Calculated properties

Q: What does ωB97M-V/C-PCM//B3LYP-D4 give for breaking of the Si–O bond in the SiO2 model compound SiF3-OSiH3 by HF combined with ethanoic acid under aqueous conditions (3 extra explicit H2O, [preassociated etchant] = 1 M, associative mechanism) (remark: this method missed its lab check; the change with temperature is unreliable)?
A: The log10 of the Eyring rate per bond in s⁻¹ (80 °C, 1 mol/L of preassociated etchant) is 5.6.

Q: What does r2SCAN + harmonic transition-state theory give for a regular O atom near the interface of amorphous Al2O3 on amorphous InGaZnO4 (6.6 Å into the amorphous InGaZnO4 from interface 2, total charge +1, reaction: O-H → H on another O, sought towards the channel's middle) (remark: one path at one site in one model; may include a change elsewhere in the stack; only H's modes are counted; no tunnelling; not checked against measurements)?
A: The kinetic isotope effect on the forward rate, hydrogen over deuterium (at 125 °C) is 3.5 and the kinetic isotope effect on the forward rate, hydrogen over deuterium (at 400 °C) is 2.3.

Task: estimate the DD-r2SCAN result for Cr(Al) in alpha-Al2O3 (ground-state structure at each charge state q) (remark: the supercell may bias an open shell's anisotropy; not checked against measurements).
Answer: lowest principal value of the elastic dipole (positive if it expands the crystal) (charge -1, Fermi level at the valence band top) 6.1 eV, middle principal value of the elastic dipole (positive if it expands the crystal) (charge -1, Fermi level at the valence band top) 15.9 eV and highest principal value of the elastic dipole (positive if it expands the crystal) (charge -1, Fermi level at the valence band top) 19.4 eV

Task: estimate the DFT-r2SCAN result for C(Pt) in PtAl2 (Fm-3m).
Answer: relaxation volume (192-site supercell) -15.7 Å³, distance from the defect atom to the nearest Al atom 2.43 Å and Bader charge of the C defect atom -2.85 e

Task: estimate the r2SCAN-D4/SMD//B3LYP-D4 result for aqueous Si-O scission with OH⁻ as the etching species (SiF3-OSi(OH)3 cluster for SiO2) (1 M etchant, 3 more waters treated explicitly, associative channel) (remark: this method missed its lab check; the change with temperature is unreliable).
Answer: log10 of the Eyring rate per bond in s⁻¹ (80 °C, 1 mol/L of etchant) 3.9

Task: estimate the ωB97M-V//ωB97X-D3(BJ) result for the gas-phase dissociative electron attachment e⁻ + WF3Cl3 → WF2Cl3 + F⁻ (remark: not checked against measurements).
Answer: thermochemical threshold energy at 0 K 0.59 eV

Task: estimate the RPBE result for C(i) in Cu (at the lowest point of the migration energy curve) (remark: the same calculation in PBEsol missed its lab check).
Answer: relaxation volume 9.6 Å³

Q: What does r2SCAN+rVV10 give for the polar Pca2₁ phase of Hf0.5Zr0.5O2 with 12.5 cat.% Lu and 12.5 cat.% Nb (σ = 0, Hf12Zr12Lu4Nb4O64 SQS (one configuration), homogeneous P reversal through P4_2/nmc)?
A: The volume per cation site (at the transition state) is 33.76 Å³ and the calculated band gap (at the transition state) is 3.51 eV.

Q: What does PBEsol (partly with r2SCAN force constants) + T-matrix and Boltzmann transport give for B(i) in InP (defect charge +1, concentration 1e20 cm⁻³, carrier-phonon scattering not included) (remark: the same calculation in r2SCAN missed its lab check on dopants that give free carriers; the defect's scattering is probably a little low)?
A: The lattice thermal conductivity at 300 K (with only the defect's force-constant change, as if it had no mass) is 17.3 W/(m K).

Task: estimate the transition-state theory on HSE06-D3(BJ)//r2SCAN+rVV10 result for bis(ethylcyclopentadienyl)ruthenium adsorbed on a full inhibitor layer of trimethoxy(propyl)silane (bound by Si(nPr)(OMe)3 + H* → SiC5H13O2* + CH4O; 2.3 per nm²), less one molecule per cell, on m-ZrO2(-111) hydroxylated with 4.5 bridging OH nm⁻² (supercell area 1.33 nm², p_gas = 10 Pa) (remark: not checked against measurements; with estimated vibrations).
Answer: log10 of the equilibrium fractional coverage by the intact molecule, ignoring reactions (250 °C) -2.0

Q: What does r2SCAN on r2SCAN+rVV10 geometries give for a C atom (bonded to H and 2 C, and to Ta of the surface; C-C 1.44 to 1.52 Å, C-surface Ta 2.37 Å; one of 4 alike) of intact adsorbed aniline on adsorbate-free cubic-phase TaN(100) with structural distortion (adsorbate coverage of 0.65 per nm²) (remark: the thin slab distorts; the surface is metastable, as it has a lower form)?
A: The Bader charge of C (ground state) is -0.16 e, the Bader charge of C (with the core hole, counting its charge) is -1.16 e, the adsorbate's gain of Bader electrons with the core hole (which overstates the charge transfer) is 0.68 and the range of the initial-state C 1s shifts over the like atoms (highest less lowest) is 0.25 eV.

Q: What does DFT-PBEsol give for the noncentrosymmetric orthorhombic Pca2₁ polymorph of HfO2 (pinned to the (101) surface mesh of the polar phase at +1% biaxial strain, own lowest-energy film orientation) (remark: not checked against measurements)?
A: The shortest edge of the pseudocubic cell is 5.031 Å, the middle edge of the pseudocubic cell is 5.068 Å and the longest edge of the pseudocubic cell is 5.249 Å.

Q: What does DFT-PBEsol give for Gd,Ce-codoped polar orthorhombic (Pca2_1) HfO2 with Gd on 6.25% and Ce on 3.12% of the cation sites and compensating vacancies on 1.56% of the O sites (stress-free, Hf29Gd2CeO63 SQS supercell, one configuration)?
A: The mean static permittivity (at fixed strain) is 23.3, the static permittivity along the long axis a (at fixed strain) is 20.7, the static permittivity along b (at fixed strain) is 25.0 and the static permittivity along the polar axis c (at fixed strain) is 24.2.

Q: What does DFT-r2SCAN give for the Σ93 (825)[11-2] symmetric tilt grain boundary in fcc Ir (remark: not checked against measurements)?
A: The work of separation is 4.59 J/m².

Task: estimate the r2SCAN + T-matrix and Boltzmann transport result for Ta(In) in ZnInGaO4 (R3m) (ordered cell, q = +2, no phonon-electron scattering, n_def = 1e20 cm⁻³, isotropic average) (remark: this method missed its lab check on dopants that give free carriers; the defect's scattering is probably a little low; the real, disordered material conducts heat much less well).
Answer: lattice thermal conductivity at 300 K (free paths limited by boundaries to 20 nm) 4.95 W/(m K), lattice thermal conductivity at 300 K (free paths limited by boundaries to 100 nm) 8.30 W/(m K) and lattice thermal conductivity at 300 K (free paths limited by boundaries to 1000 nm) 13.8 W/(m K)

Q: What does binary-encounter-Bethe (BEB) theory on Hartree-Fock orbitals with an ωB97M-V threshold give for gaseous BMe2(NHtBu) (name: (tert-butylamino)dimethylborane) (remark: not checked against measurements)?
A: The peak total electron-impact ionization cross section is 20.3 Å² and the electron energy at the peak of the ionization cross section is 76 eV.

Q: What does RPBE//r2SCAN+rVV10 give for the reaction O(surface) + Cl2(g) → 2 Cl(surface) + 1/2 O2(g) on surface obtained from bare rutile SnO2(110) by removing 0.8 O per nm² and incorporating 2 Cl for every O lost (in-plane supercell area: 1.29 nm2) (remark: not checked against measurements; sensitive to the slab's thickness)?
A: The mean reaction energy (from zero up to this coverage) is -0.81 eV.

Task: estimate the HSE06 ΔSCF on r2SCAN geometries result for an In atom (with a share of the trapped electrons; neighbours O at 2.13, 2.14, 2.35 and 2.55 Å; nearest metal In at 2.91 Å; 5.1 Å from the defect) at an O vacancy holding one H (charge -1; as H on metal; the missing O was bonded to 4 In; nearest metals In at 2.2 Å, In at 2.2 Å, In at 2.2 Å, In at 2.3 Å and In at 3.6 Å) in amorphous In-Ga-Zn oxide (In:Ga:Zn = 10:1:1) (remark: not checked against measurements; a learned potential made the glass; it may ionize in a larger cell; metals trap two of the electrons, and in HSE06 such forms are almost never as stable as charge +1; without the cell's charged background, about 0.2 eV higher per unit of positive charge).
Answer: core-level In 3d binding-energy shift (relative to its element's mean in the defect-free film) -0.55 eV

Q: What does r2SCAN + T-matrix and Boltzmann transport give for Mo(Si) in β-SiC (1×10^20 uncharged defects per cm³, each with 2 unpaired electrons) (remark: this method missed its lab check; leaves out scattering by the defect's spin or reorientation)?
A: The mean phonon-defect scattering rate from the mass change alone (2 THz) is 0.47 ns⁻¹, the mean phonon-defect scattering rate from the mass change alone (3 THz) is 3.3 ns⁻¹, the mean phonon-defect scattering rate from the mass change alone (4 THz) is 19 ns⁻¹, the mean phonon-defect scattering rate from the mass change alone (6 THz) is 320 ns⁻¹, the mean phonon-defect scattering rate from the mass change alone (8 THz) is 97 ns⁻¹ and the mean phonon-defect scattering rate from the mass change alone (12 THz) is 56 ns⁻¹.

Task: estimate the DFT-PBEsol result for antisite disorder in Al3V (I4/mmm) (D022 structure, long-range order parameter 0.00, where 1 is ordered and 0 random) (remark: a cell changed shape, which a film might not allow).
Answer: shortest distance from V to the nearest V 2.48 Å, shortest distance from V to the nearest Al 2.56 Å and shortest distance from Al to the nearest Al 2.59 Å

Task: estimate the scalar-relativistic r2SCAN result for an isolated pair of neutral Co and Ge atoms (lowest electronic state found, classical scattering by the repulsive part of the potential, Ge striking Co at rest, by laboratory energy) (remark: not checked against measurements).
Answer: nuclear stopping cross section (at 223 eV) 392 eV Å², nuclear stopping cross section (at 670 eV) 745 eV Å², nuclear stopping cross section (at 2232 eV) 1320 eV Å² and nuclear stopping cross section (at 6697 eV) 2000 eV Å²

Task: estimate the rev-vdW-DF2 result for the elementary step MoOCl4* → MoCl4* + O* on H-covered Mo(110) with 5.3 preadsorbed H atoms per nm² (periodic surface cell of 1.12 square nanometres) (remark: this method missed its lab check on clean surfaces' barriers; an adsorbed state may be short-lived; it may split as it lands; the saddle has no imaginary mode on a rigid slab; the top lies below the separated reactants or products).
Answer: activation barrier from the adsorbed reactant -0.01 eV

Task: estimate the scalar-relativistic r2SCAN result for an isolated pair of neutral He and Pb atoms (lowest electronic state found, relative to the separate atoms) (remark: not checked against measurements).
Answer: interaction energy (0.1 Å apart) 9942.2 eV, interaction energy (0.125 Å apart) 6764.0 eV, interaction energy (0.15 Å apart) 4807.1 eV, interaction energy (0.2 Å apart) 2677.4 eV, interaction energy (0.25 Å apart) 1660.1 eV and interaction energy (0.3 Å apart) 1104.7 eV

Q: What does r2SCAN+rVV10//rev-vdW-DF2 give for adsorbed CHC(O)CHC(C)O on Rh(211) (remark: the same calculation in rev-vdW-DF2 missed its lab check; the slab's lower magnetic state isn't used)?
A: The formation energy (against CH4(g), H2O(g) and H2(g)) is 6.27 eV.